{"formula": "the reaction W(CH3)6(g) + 12 N2O(g) → W(s) + 6 CO2(g) + 9 H2(g) + 12 N2(g)", "xc": "rev-vdW-DF2", "remark": "this method missed its lab check, putting depositions too far uphill", "reaction energy (electronic) [eV]": -27.76, "Gibbs reaction energy at 200 °C, all gases at 1 bar each [eV]": -38.40, "Gibbs reaction energy at 300 °C, all gases at 1 bar each [eV]": -40.20, "Gibbs reaction energy at 400 °C, all gases at 1 bar each [eV]": -42.04}
{"formula": "reaction MoF5(g) + 27/4 SiH2I2(g) → MoSi2(s) + 1/4 SiF4(g) + 4 SiFI3(g) + 1/2 SiHI3(g) + 13/2 H2(g)", "xc": "optB88-vdW//rev-vdW-DF2", "remark": "this method missed its lab check, putting depositions too far uphill", "reaction energy (electronic) [eV]": -6.58, "Gibbs reaction energy at 200 °C, all gases at 1 bar each [eV]": -7.84, "Gibbs reaction energy at 300 °C, all gases at 1 bar each [eV]": -8.07, "Gibbs reaction energy at 400 °C, all gases at 1 bar each [eV]": -8.31}
{"formula": "MoF6(g) + 2 Al(CH3)3(g) → Mo(s) + 2 AlF3(g) + 3 C2H6(g)", "xc": "optB88-vdW//rev-vdW-DF2", "remark": "this method missed its lab check, putting depositions too far uphill", "reaction energy (electronic) [eV]": -7.76, "Gibbs reaction energy at 200 °C, all gases at 1 bar each [eV]": -8.32, "Gibbs reaction energy at 300 °C, all gases at 1 bar each [eV]": -8.48, "Gibbs reaction energy at 400 °C, all gases at 1 bar each [eV]": -8.62}
{"formula": "reaction Ru(Me-amd)2(CO)2(g) + 17/3 O3(g) → Ru(s) + 6 CO2(g) + 4 HCN(g) + 7 H2O(g)", "case": "Me-amd: N,N'-dimethylacetamidinate", "xc": "r2SCAN+rVV10//rev-vdW-DF2", "remark": "this method missed its lab check, putting depositions too far uphill", "reaction energy (electronic) [eV]": -39.09, "Gibbs reaction energy at 200 °C, all gases at 1 bar each [eV]": -46.35, "Gibbs reaction energy at 300 °C, all gases at 1 bar each [eV]": -47.81, "Gibbs reaction energy at 400 °C, all gases at 1 bar each [eV]": -49.26}
{"formula": "reaction Co(Me-amd)2(g) → Co(s) + 2 C2H4(g) + 4 HCN(g) + 3 H2(g)", "case": "Me-amd: N,N'-dimethylacetamidinate", "xc": "r2SCAN+rVV10//rev-vdW-DF2", "remark": "this method missed its lab check, putting depositions too far uphill", "reaction energy (electronic) [eV]": 7.74, "Gibbs reaction energy at 200 °C, all gases at 1 bar each [eV]": 1.28, "Gibbs reaction energy at 300 °C, all gases at 1 bar each [eV]": 0.16, "Gibbs reaction energy at 400 °C, all gases at 1 bar each [eV]": -0.96}
{"formula": "reaction Ti(N(CH3)2)2Cl2(g) + 4 SiH4(g) → TiSi2(s) + 2 CH3NCH2(g) + 2 SiH3Cl(g) + 6 H2(g)", "xc": "optB88-vdW//rev-vdW-DF2", "remark": "this method missed its lab check, putting depositions too far uphill", "reaction energy (electronic) [eV]": 3.09, "Gibbs reaction energy at 200 °C, all gases at 1 bar each [eV]": -0.24, "Gibbs reaction energy at 300 °C, all gases at 1 bar each [eV]": -0.83, "Gibbs reaction energy at 400 °C, all gases at 1 bar each [eV]": -1.44}
{"formula": "the reaction Ni(acac)2(g) + 3/2 HCHO(g) → Ni(s) + 3 C2H2(g) + 11/2 CO(g) + 11/2 H2(g)", "case": "acac: acetylacetonate", "xc": "rev-vdW-DF2", "remark": "this method missed its lab check, putting depositions too far uphill", "reaction energy (electronic) [eV]": 13.99, "Gibbs reaction energy at 200 °C, all gases at 1 bar each [eV]": 4.37, "Gibbs reaction energy at 300 °C, all gases at 1 bar each [eV]": 2.71, "Gibbs reaction energy at 400 °C, all gases at 1 bar each [eV]": 1.05}
{"formula": "reaction Sc(N(CH3)2)3(g) + 1/2 Si2H6(g) → ScSi(s) + 3 CH3NCH2(g) + 3 H2(g)", "xc": "r2SCAN+rVV10//rev-vdW-DF2", "remark": "this method missed its lab check, putting depositions too far uphill", "reaction energy (electronic) [eV]": 2.92, "Gibbs reaction energy at 200 °C, all gases at 1 bar each [eV]": -0.36, "Gibbs reaction energy at 300 °C, all gases at 1 bar each [eV]": -0.93, "Gibbs reaction energy at 400 °C, all gases at 1 bar each [eV]": -1.51}